Calculated properties

## the transition state of the gas-phase protolysis Rh(C2H4)2Cp + HCOOH → Rh(C2H4)2(HCOO) + CpH, singlet path
ωB97X-D3(BJ) results
H-C distance (forming bond): 1.42 Å
H-C Mayer bond order (forming bond): 0.46

## product complex of the gas-phase protolysis Ir(MeCp)(cod) + HI → Ir(cod)I + MeCpH, singlet; MeCpH: 1-methylcyclopentadiene, cod: 1,5-cyclooctadiene
ωB97X-D3(BJ) results
H-C distance (bond that the reaction forms): 1.10 Å
H-C Mayer bond order (bond that the reaction forms): 0.95

## reactant complex of the gas-phase reaction Al(CH3CH(CH3)O)(CH3)2 + cyclo[NHSiH2NHSiH2] → Al(cyclo[NSiH2NHSiH2])(CH3CH(CH3)O)(CH3) + CH4, singlet; second reactant: a molecular model of a silazane ring of two Si; surface modeled: silicon nitride
ωB97X-D3(BJ) results
H-C distance (bond that the reaction forms): 3.33 Å
H-C Mayer bond order (bond that the reaction forms): 0.00

## pre-reaction complex of the gas-phase addition MoO<sub>2</sub>I<sub>2</sub> + CH<sub>3</sub>OH → Mo(OHCH<sub>2</sub>O)(OH)I<sub>2</sub>, total electron spin 0
ωB97X-D3(BJ) results
H-C distance (bond that the reaction breaks): 1.10 Å
H-C Mayer bond order (bond that the reaction breaks): 0.97
H-O distance (bond that the reaction forms): 2.76 Å
H-O Mayer bond order (bond that the reaction forms): 0.00
C-O distance (bond that the reaction forms): 3.01 Å
C-O Mayer bond order (bond that the reaction forms): 0.00